PBE0-D3(BJ)//ωB97X-D3(BJ) run on the gas-phase dissociation Pd(allyl)H → Pd(allyl) + H (remark: not checked against measurements) finished: bond dissociation energy at 0 K = 2.66 eV
CCSD(T)//ωB97X-D3(BJ) run on gas-phase EI fragmentation pathway CHF2 + e⁻ → CF2 + H⁺ + 2e⁻ (remark: not checked against measurements) finished: thermochemical threshold energy at 0 K = 16.26 eV
r2SCAN+rVV10 run on one Cr atom on free-standing monolayer 1H-WS2 with O in place of one S of the upper face, where it lands from below finished: Bader charge of Cr = 0.60 e, Hirshfeld moment of Cr = 4.85 μB, net spin moment = 6 μB, shortest Cr-S distance = 2.48 Å, shortest Cr-W distance = 3.22 Å
RPBE on r2SCAN geometries run on vanadium nitride (VN) (P-6m2, no. 187), Co impurity, chemical potentials bounded by the elemental phases or spontaneous vacancy formation, competing compounds not considered (remark: the same calculation in r2SCAN missed its lab check; this route is in doubt) finished: equilibrium activation energy of diffusion by N vacancies, from its most stable site (V-rich) = 4.65 eV, equilibrium activation energy of diffusion by N vacancies, from its most stable site (N-rich) = 10.48 eV
binary-encounter-Bethe (BEB) theory on Hartree-Fock orbitals with an ωB97M-V threshold run on gaseous FeF(CO)3, name: tricarbonylfluoroiron (remark: not checked against measurements; Hartree-Fock's electronic state may differ from DFT's; a ground state's spin is unsure) finished: total electron-impact ionization cross section at 10 eV = 0.168 Å², total electron-impact ionization cross section at 12 eV = 0.385 Å², total electron-impact ionization cross section at 15 eV = 0.693 Å², total electron-impact ionization cross section at 20 eV = 1.87 Å², total electron-impact ionization cross section at 30 eV = 5.19 Å², total electron-impact ionization cross section at 50 eV = 8.82 Å²
r2SCAN+rVV10 run on hydrogenated amorphous silicon carbide (SiC:H) with 42% H (modelled as Si40C44H60), reaction Si-CH3 + HF → Si-F + CH4 of one molecule with one Si-CH3 bond, at one 1.89 Å bond picked for a low product, with the attacked Si bonded to 4 C, and the leaving C to 3 H and 1 Si at angles of 104°, 109° and 122° to the bond, with the molecule beside it, before it reacts (remark: the glass is a bond-switching model) finished: distance from the attacked Si to the leaving C = 1.89 Å, distance from the attacked Si to the molecule's F = 4.81 Å, distance from the molecule's F to the transferred H = 0.96 Å, distance from the leaving C to the transferred H = 3.39 Å
RPBE//rev-vdW-DF2 run on Ir(CH2CHCH2)(CO)* → Ir(CH2CHCH2)* + CO* on Al/Ir-terminated IrAl(110) finished: activation barrier from the adsorbed reactant = 0.59 eV
r2SCAN + SOC run on LuPt2B (P6_222, no. 180), after r2SCAN structural relaxation finished: ballistic conductance per area (across the (0001) plane) = 0.0936 ×10¹⁵ S/m², ballistic conductance per area (across the (10-10) plane) = 0.0885 ×10¹⁵ S/m², ballistic conductance per area (across the (11-20) plane) = 0.0879 ×10¹⁵ S/m², ballistic conductance per area (across the (10-11) plane) = 0.0935 ×10¹⁵ S/m²
r2SCAN+rVV10 run on α-cristobalite SiO2(101) with 4.9 single silanols per nm², reaction O-AlCl2* + H2O + H2O → O-AlCl(OH)* + HCl + H2O (co-reactant's ligand exchange; following O-H* + AlCl3 → O-AlCl2* + HCl; the grafted Al is bonded to one O and one OH of the surface), 1.63 nm² cell (remark: this method missed its lab check on barriers; a lower path may exist; the saddle covers only part of the step) finished: activation barrier (from the adsorbed state) = 1.32 eV, transition-state energy (relative to the separated reactants) = -0.33 eV, reverse barrier (from the adsorbed products) = 0.40 eV, overall barrier (largest rise from any state to a later one, desorption included) = 1.78 eV
r2SCAN meta-GGA run on amorphous Ga-Zn oxide (Ga:Zn = 1:5), O atom (of a hydroxyl; neighbours Zn at 2.01 Å (which has 4 O), Zn at 2.09 Å (4 O), Zn at 2.18 Å (4 O); H at 0.969 Å; 0.97 Å from the defect) at interstitial H (charge +1; as a hydroxyl; nearest metals Zn at 2.6 Å, Zn at 2.7 Å, Zn at 2.8 Å, Zn at 3.0 Å and Zn at 3.0 Å) (remark: such values missed their lab check; a learned potential made the glass; includes a lasting rearrangement of the glass) finished: quadrupole coupling C_Q of ¹⁷O = -6.38 MHz, field-gradient asymmetry η = 0.31
a collision-limit estimate on PBE0-D3(BJ) run on the gas-phase reaction [Ge(NEtMe)2]2 → 2 Ge(NEtMe)2 (remark: not checked against measurements) finished: log10 of an upper bound on the high-pressure rate constant in s⁻¹ (200 °C) = 12.2
LAK on r2SCAN geometries run on non-crystalline Ga2O3, O atom (bonded to 3 Ga; 3.05 Å from the defect) at an O vacancy holding two H (charge +2; as one H on metal and a hydroxyl; the missing O was bonded to 3 Ga; nearest metals Ga at 1.8 Å, Ga at 1.8 Å, Ga at 2.6 Å, Ga at 3.1 Å and Ga at 3.5 Å) (remark: such values missed their lab check; a learned potential made the glass) finished: quadrupole coupling C_Q of ¹⁷O = 4.11 MHz